Q: What does DFT-HSE06 give for ZrO2 with the monoclinic P21/c structure and dual cation substitution by Gd (3.12%) and Nb (3.12%) (stress-free, one quasi-random Zr30GdNbO64 cell)?
A: The mean static permittivity (at fixed strain) is 19.8, the lowest principal static permittivity (at fixed strain) is 16.4, the middle principal static permittivity (at fixed strain) is 20.5 and the highest principal static permittivity (at fixed strain) is 22.3.

Task: estimate the r²SCAN+rVV10 result for polar orthorhombic (Pca21) HfO2 with Ce on 12.5% of the cation sites (stress-free, one quasi-random Hf28Ce4O64 cell).
Answer: mean static permittivity (at fixed strain) 23.5, static permittivity along the long axis a (at fixed strain) 20.7, static permittivity along b (at fixed strain) 24.9 and static permittivity along the polar axis c (at fixed strain) 24.9

Task: estimate the DFT-PBEsol result for tetragonal P42/nmc ZrO2 with Gd substituting 6.25% of the cation sites and charge-compensating vacancies on 1.56% of the O sites (stress-free, one quasi-random Zr30Gd2O63 cell) (remark: the same calculation in r2SCAN+rVV10 missed its lab check).
Answer: mean static permittivity (at fixed strain) 43.8, lowest principal static permittivity (at fixed strain) 23.0, middle principal static permittivity (at fixed strain) 52.8 and highest principal static permittivity (at fixed strain) 55.6

Task: estimate the DFT (LDA) result for SrTiO3 (perovskite, 8 f.u. cell, 4 La in place of Sr, 4 Ga in place of Ti) (one quasi-random cell, stress-free, space group P1, pseudocubic axes a ≤ b ≤ c, single domain at 0 K and fixed strain) (remark: the same calculation in r2SCAN+rVV10 missed its lab check; the cell is polar, so this may be a frozen ferroelectric's response; omits the quantum motion that keeps real SrTiO3 non-polar).
Answer: mean static permittivity 51.8, static permittivity along a 53.2, static permittivity along b 48.3 and static permittivity along c 53.8